Calculated properties

tetragonal AlB3N4 in #115 was studied in AFQMC, where its cohesive energy Ec equals 6.280 eV per atom. Within AFQMC, tetragonal ordered InP0.5As0.25Sb0.25 in #82 is found to have a cohesive energy Ec of 3.178 eV per atom. tetragonal CCl4 (carbon tetrachloride) in #121 was studied in AFQMC, where its cohesive energy Ec equals 2.851 eV per atom. ZnTe (zinc telluride) was studied in AFQMC, where its cohesive energy Ec equals 2.465 eV per atom. As measured, ZnTe (F-43m) has a cohesive energy of 2.28 eV per atom (printed per chemical bond, four bonds per atom pair).